Simulation summary

According to HSE06, a rubidium calcium chloride(100) slab in P4/mbm (3.7 Å slab) has an ionization potential of 7.5 eV. At the PBEsol level, a RbC(010) slab in Pnma (9.4 Å slab) shows an ionization potential of 3.0 eV. At the HISS+SOC level, the (010) surface of LaPSe in Pnma (11.6 Å film) shows an ionization potential of 4.5 eV. According to PBEsol, a CuSr2O2Br(11-20) slab in R-3m (6.0 Å slab) has an ionization potential of 3.1 eV.